Simulation summary

am-HfO2 with a surface OH concentration of 6.7 per nm², surface Hf atom (bonded to 6 O, and to O of the adsorbate; 3.1 Å below the adsorbate-free surface's top heavy atom) beside the adsorbed product of the step O-HfCl3* + H2O → O-HfCl2(OH)* + HCl (earlier: HfCl4 binds at O-H and loses Cl as HCl), coverage = 0.84/nm2 | r²SCAN on r²SCAN+rVV10 geometries (remark: one small patch, and a learned potential made the glass; the product may have lower forms) | ground-state q_Bader(Hf) 2.69 e | Bader charge on Hf in the core-hole state, including the charge of the hole 2.83 e